bixbyite In₂O₃ in Ia3̄, cubic, vanadium incorporated on the In sublattice, charge +1, spin 1/2, on the In site with 6 O at a mean 2.19 Å, about C2 symmetry, nucleus: In with 6 O at 2.17 to 2.27 Å, 3.78 Å from the atom with the most spin, mean of 2 alike
functional: hybrid DFT (HSE06)
remark: rough, as it's sensitive to the k-mesh; the isotropic part lacks core polarization
principal ¹¹⁵In hyperfine value (smallest in size): 7.27 MHz
principal ¹¹⁵In hyperfine value (middle in size): 7.48 MHz
principal ¹¹⁵In hyperfine value (largest in size): 8.87 MHz

InGaZnO4 in P2/m, Re on Ga's site, Ga and Zn ordered in rows, charge +2, spin 1, about Cs symmetry, nucleus: In with 6 O at 2.15 to 2.31 Å, 3.69 Å from the atom with the most spin
functional: hybrid DFT (HSE06)
remark: the isotropic part lacks core polarization
principal ¹¹⁵In hyperfine value (smallest in size): 20.7 MHz
principal ¹¹⁵In hyperfine value (middle in size): 21.0 MHz
principal ¹¹⁵In hyperfine value (largest in size): 26.7 MHz